{"compound": "Cd3Hg2Zn3S8", "space_group": "P3m1, #156", "system": "Zn_Hg^{×} (site 2 of 2), pure-element reservoirs, 48-atom supercell", "method": "r²SCAN", "formation energy [eV]": -1.60}
{"compound": "Sn2GeSiO8", "space_group": "P2/m, #10", "system": "Vac_Si^{×}, pure-element reservoirs, 48-atom supercell", "method": "MACE-MPA-0 (machine-learned potential)", "formation energy [eV]": 11.62}
{"compound": "UNi2P2", "space_group": "I4/mmm, #139", "system": "Vac_P^{×}, pure-element reservoirs, 25-atom supercell", "method": "PET-OMat-S (machine-learned potential)", "formation energy [eV]": 2.40}
{"compound": "MgAu6In", "space_group": "P-6m2, #187", "system": "N_i^{×}, pure-element reservoirs, 24-atom supercell", "method": "HSE", "remark": "doubtful: it includes the strain energy of another functional's geometry", "formation energy [eV]": 3.06}
{"compound": "SrZn3Ga9", "space_group": "P-1, #2", "system": "Vac_Ga^{×} (6-fold site), pure-element reservoirs, 26-atom supercell", "method": "HSE", "remark": "doubtful: it includes the strain energy of another functional's geometry", "formation energy [eV]": 0.20}
{"compound": "Ba3SeO6", "space_group": "R-3, #148", "system": "Vac_Ba^{×} (9-fold site), pure-element reservoirs, 30-atom supercell", "method": "AM05", "remark": "doubtful: it includes the strain energy of another functional's geometry", "formation energy [eV]": 7.67}
{"compound": "ordered Si0.5Ge0.25Sn0.25", "space_group": "I212121, #24", "system": "Ge_Si^{×} (next to 2 Ge and 2 Si), pure-element reservoirs, 32-atom supercell", "method": "PET-OMat-S (machine-learned potential)", "formation energy [eV]": -0.06}
{"compound": "W2Mo7Pt3", "space_group": "Pm", "system": "neutral Pt-on-W antisite, 24-atom cell, from the pure elements", "method": "GGA-PBEsol", "formation energy [eV]": -0.85}